Computed values

Compound, Space group, Case, Theory, Remark, Result, experiment
tetragonal Rh3Pt5, I4/mmm, -, revPBE, doubtful: it includes the strain energy of another functional's geometry, alloy formation energy referenced to the Fm-3m phases of rhodium and platinum -13.18 meV atom⁻¹, -
PdNb2Se5S, -, sheet, DFT (PBE), -, average DOS within approximately ±0.4 eV of the Fermi level 0.205 states/eV per atom; ΔE_mix vs. isostructural 2D PdNb2S6 and 2D PdNb2Se6 -2.065 meV atom⁻¹, -
orthorhombic ordered ZrGa0.25Al0.75, Pmmm, -, MACE-MPA-0 (machine-learned potential), -, G_Hill 55.92 GPa; VRH Young's modulus 143.0 GPa; frequency of the highest optical mode at Γ in the computed cell 293.1 cm⁻¹, -
orthorhombic BaO2, Pnma, "F incorporated on the O sublattice (F(O)) (site 2 of 2), on 1 of 16 sublattice sites", PBE0, -, computed largest energy gap near the Fermi level 3.567 eV; computed highest occupied to lowest unoccupied eigenvalue gap 1.981 eV; net magnetic moment of the simulation cell (spin only) 1 μ_B; maximum atom-resolved spin moment 0.337 μ_B, -
zinc-blende InN, -, "(110) slab, 10.6 Å slab", DFT (PBE), -, CBM depth below vacuum 4.78 eV, InN (P63mc): electron affinity = 5.8 eV (approximate)
Al5PAs3Sb, R3m, -, PET-OMat-S (machine-learned potential), -, volume 24.2 Å³/atom, -
WMo3S6Se2, Pmm2, "Bi substituting for Se, 1 in 4", DFT (PBE), doubtful: it includes the strain energy of another functional's geometry, substitution energy E_sub 2.13 eV, -
tetragonal ordered MgSe0.25Te0.75, P-4m2, "Cl incorporated on the Se sublattice (Cl(Se)), on 1 of 4 sublattice sites", PW91, -, computed largest energy gap near the Fermi level 1.995 eV; computed highest occupied to lowest unoccupied eigenvalue gap 0.000 eV, -
trigonal CSi3, P3m1, "(11-20) slab, 8.4 Å slab", DFT (PBE), -, CBM depth below vacuum 4.54 eV, -
TiCoNiSi6, I4mm, -, PET-OMat-S (machine-learned potential), without LO-TO splitting, highest-frequency Γ mode without LO–TO splitting 401 cm⁻¹, -
rhombohedral AlInHgO4, R3m, "(11-20) slab, 8.4 Å slab", DFT (PBE), -, ionization energy 6.29 eV, -
SnSiGe2, P-4m2, "neutral Si vacancy, 32-atom cell, from the pure elements", SevenNet-0 (machine-learned potential), -, E_form 1.06 eV, -
ZrPtSi, F-43m, "(110) surface, 6.5 Å film", PET-OMat-S+D3(BJ) (machine-learned potential), -, surface energy σ 2.36 J m-2, -
tetragonal NbP, I41md, "(110) slab, 7.1 Å slab", DFT (PBE), -, WF 3.95 eV, -
monoclinic CaMgCl4, P2/m, -, PBE+D3(BJ), -, average interlayer distance d 5.747 Å, -
monoclinic ZrGeSi4N8, Pm, -, DFT (PBE), -, electron effective mass m* 0.70 m_0, -
monoclinic Na4K4AsPCl2, Pm, -, r2SCAN meta-GGA, doubtful: it includes the strain energy of another functional's geometry, E_f -0.97 eV per atom, -
NaIn, Pm-3m, "(110) surface, 16.1 Å film", DFT (PBE), -, ⟨dNN⟩ 3.257 Å; z_max − z_min of the slab's atomic positions 15.41 Å; shortest nearest-neighbor distance 3.176 Å, -
GeS, -, nanosheet, r2SCAN meta-GGA, -, CBM depth below vacuum 3.19 eV, -
FeOCl, Pmmn, -, rVV10, not the ground state, average DOS within approximately ±0.2 eV of the Fermi level 0.969 states/eV per atom; electron spin polarization in an energy window around EF -44.26 %; maximum atom-resolved spin moment 3.100 μ_B, -
trigonal Zn2Na12SeS7, P3m1, -, HSE06@PBE, -, computed energy band gap 3.06 eV, -
rhombohedral ordered CsCl0.5I0.5, R-3m, -, MACE-MPA-0 (machine-learned potential), -, volume 51.1 Å³/atom, -
rock-salt PbSe, Fm-3m, "(001) slab, 18.3 Å slab", DFT (PBEsol), -, surface energy σ 0.25 J m-2, -
trigonal AlBN2, P3m1, "(11-20) slab, 5.7 Å slab", HSEsol, -, computed energy band gap 3.58 eV, -